DFT results

With HISS, we obtain for an O dangling bond with two Hf back bonds close to the interface of amorphous HfO$_{2}$ on monolayer MoS$_{2}$ (a-HfO$_{2}$ side of interface 2, d = 1.5 Å) (remark: one site in one model; shallow levels aren't counted) a lowest-energy charge state when the Fermi level lies at the monolayer MoS$_{2}$ valence-band edge of 1 e and a lowest-energy charge state when the Fermi level is at the conduction band edge of the MoS$_{2}$ monolayer of -1 e.

With HISS, we obtain for interstitial hydrogen near the interface between amorphous SiO$_{2}$ and monolayer MoS$_{2}$ (0.4 Å on the monolayer MoS$_{2}$ side of interface 1, bonded to 1 oxygen at charge +1 but to 1 hydrogen at charge -1) (remark: one site in one model; shallow levels aren't counted; includes a wider rearrangement of the stack; the defect moves or rebonds away from this site; its depth differs with its charge) a lowest-energy charge state when the Fermi level lies at the monolayer MoS$_{2}$ valence-band edge of 1 e and a lowest-energy charge state when the Fermi level is at the conduction band edge of the MoS$_{2}$ monolayer of -1 e.

With r²SCAN+rVV10, we obtain for interstitial H near the interface of amorphous Al2O3 on monolayer MoS2 (0.4 Å into the monolayer MoS2 from interface 2, bonded to 1 S at charge +1, bonded to 1 S at charge -1) (remark: one site in one model; shallow levels aren't counted) a lowest-energy charge state when the Fermi level lies at the monolayer MoS$_{2}$ valence-band edge of 1 e and a lowest-energy charge state when the Fermi level is at the conduction band edge of the MoS$_{2}$ monolayer of -1 e.